First-principles data

* HoHSe in P-6m2: r²SCAN optical permittivity ε_opt 7.87, ionic part of the relative permittivity 5.66, optical refractive index 2.80, birefringence magnitude 0.007, electronic zero-frequency reflectivity R(0) 0.225, electronic polarizability 8.09 Å³ per formula unit
* tetragonal MgGeP2 in P-4m2: HSE06 optical permittivity ε_opt 8.19, optical refractive index 2.86, birefringence magnitude 0.133, electronic zero-frequency reflectivity R(0) 0.232, electronic polarizability 14.8 Å³ per formula unit